compound & space group & system & theory & remark & result \\
\hline
Li3PSe4 & Pmn21, #31 & - & DFT-r2SCAN & - & bulk elastic modulus 28 GPa \\
Ac2Bi3Li4Rb2Sb & Cm, #8 & - & DFT-HSE06 & - & volume per atom 33 Å^3/atom \\
Ti2Mn2Ir2AlGe & P-4m2 & neutral Ti vacancy (site 2 of 2), 32-atom cell & DFT-PBEsol & - & density of states N(E) averaged over approximately EF ± 0.4 eV 0.564 states/eV per atom; electron spin polarization in an energy window around EF -41.21 %; total magnetization of the cell 7.561 μB; maximum local spin moment 2.116 μB \\
GaGePt (110) surface & F-43m, #216 & 10.5 Å film & HSE12s+SOC & doubtful & density of states N(E) averaged over approximately EF ± 0.2 eV 0.318 states/eV per atom \\